Simulation summary

r2SCAN predicts that LaMnAlGe₂ (space group I4̄m2, no. 119) has a calculated band gap of 0.00 eV.